First-principles data

rVV10 predicts that In_Pt in VPt₂Se₆ (space group P3̄1m) (16.7% In doping) has a lattice constant a of 6.525 angstrom, a lattice constant c of 5.471 angstrom, a ⟨dNN⟩ (dopant site, 6-fold coordination) of 2.771 angstrom and a relative change in mean atomic volume of 2.560 %.
r²SCAN predicts that Mo_Sc (site 2 of 2) in Sc₆PTe₃Se₂ (space group C2/m) (sublattice concentration 1/18) has a lattice constant a of 6.885 angstrom, a unit cell dimension b of 11.91 angstrom, a lattice constant c of 6.948 angstrom and a relative change in mean atomic volume of -0.824 %.
r²SCAN gives InGa₅Al₂Sb₈ (space group P1) a lattice constant a of 4.376 angstrom, a unit cell dimension b of 7.551 angstrom and a lattice constant c of 15.06 angstrom.
r²SCAN gives an isolated sheet of Ti₂MnTe₆ a lattice constant a of 3.823 angstrom, a unit cell dimension b of 19.70 angstrom and a thickness between the outermost atoms of 3.479 angstrom.